PET-OMAD-S (machine-learned potential) run on rhombohedral Al2 C1 S1 (space group R3m), (11-20) slab, film thickness 8.6 Å finished: specific surface energy = 1.26 J m⁻²